HfSnS2Se2 in P2/m by SevenNet-0+D3(BJ) (machine-learned potential) (remark: without LO-TO splitting) => highest zone-center phonon frequency 279 cm⁻¹
Y2HfO5 in Cmcm, #63 by PBEsol => theoretical band gap 4.2 eV
InGaSb2 in Cm, #8, (010) surface, film thickness 5.8 Å by PBE => work function 4.4 eV
GeSiO4 in P-421m, #113, (100) surface, film thickness 4.3 Å by PBE0@PBE => theoretical band gap 5.8 eV
Ga5AlN6 in Cm, #8, neutral Ga vacancy (site 2 of 5), 36-atom host supercell by PBEsol (remark: doubtful) => net spin moment of the cell 3 μB
Cs2MgCdBr6 in P-3m1, #164 by r2SCAN => highest zone-centre vibration of the computed cell 261.5 cm⁻¹, energy of mixing from CsCdBr3 and CsMgBr3 in the P63/mmc structure 2.825 meV/atom
Rb2Cs2Se3S3 in Cm, (010) surface, 15.9 Å film by PBE => electron affinity 3.4 eV
HfO2 (hafnium dioxide) in P42/nmc, #137, La at the Hf position, +0.75% (001) epitaxial strain, dopant fraction 1/8 by PBEsol => net spin moment of the cell 0.997 μB, largest spin moment on one atom 0.071 μB
Hf2SnPtS8 in P2/m, #10, As at the S position (site 1 of 4), 6.25% As substitution by PBE+D3(BJ) => theoretical widest gap near the Fermi level 0.329 eV, theoretical gap between filled and empty levels 0.000 eV
InN (indium(III) nitride) in F-43m, #216, (110) surface, film thickness 8.8 Å by PBEsol => surface energy 1.5 J/m²
W2Ta2S3Te3Se2 in P3m1, #156 by LDA (remark: doubtful: it includes the strain energy of another functional's geometry) => formation energy -0.6 eV per atom
NiAl, (110) film, about 14 Å thick by LDA => density of states within about 0.2 eV of the Fermi level 0.468 states/eV per atom
Cs2TlFeF6 in Fm-3m, (110) surface, 13.3 Å film by PBE => mean distance to the nearest neighbour 2.239 Å, distance between the film's outermost nuclei 12.02 Å, shortest distance between two atoms 1.902 Å
In4AlAs5 in R3m, #160, Cd at the In position (site 2 of 4), 25% Cd substitution by PBEsol => theoretical gap between filled and empty levels 0.000 eV
scheelite hafnium germanate, neutral Ge vacancy, 24-atom host supercell by PBEsol => net spin moment of the cell 4 μB, largest spin moment on one atom 0.588 μB
rock-salt SnTe in Fm-3m, (001) surface, 15.7 Å film by HSE06 => electron affinity 3.7 eV [measured: SnTe (Fm-3m): electron affinity = 4.2 eV (8e+20 carriers per cm³, from Al-Al2O3-SnTe junction, tunnelling)]
TiTaC2 in R-3m, (11-20) surface, 4.6 Å film by WC (remark: doubtful: it includes the strain energy of another functional's geometry) => surface energy 4.1 J/m²
CsRbCl2 in P4/mmm, under +2% of biaxial strain in the (001) plane by PBE+D3(BJ) => theoretical widest gap near the Fermi level 4.645 eV, theoretical gap between filled and empty levels 4.645 eV
KAgIn2Se4 in I-4, #82 by PW91 => mean electron effective mass 0.12 electron masses
NiSiAs in F-43m, #216, Ga at the Si position, 1 of 8 replaced by PBEsol => density of states within about 0.4 eV of the Fermi level 0.525 states/eV per atom
MoSeTe in C2/m, sheet, 2 layers by optB86b-vdW => electron affinity 4.2 eV
TiPdAlAs in Pmn21, #31, (100) surface, film thickness 5.4 Å by PBEsol (remark: doubtful: it includes the strain energy of another functional's geometry) => surface energy 1.4 J/m²
InAg2Sb in Pmm2 by LDA => formation energy 0.1 eV per atom
Ti3NiO6 in R3, #146, Co at the Ti position (site 3 of 3), 1 of 12 replaced by revPBE => net spin moment of the cell 5 μB, largest spin moment on one atom 2.084 μB